Calculated properties

Ba2ZnF7 in C2/c | r2SCAN | Ba 5d PDOS at EF (states/eV/Ba atom) 0.020 | Zn 3d PDOS at EF (states/eV/Zn atom) 0.78 | F 2p PDOS at EF (states/eV/F atom) 0.81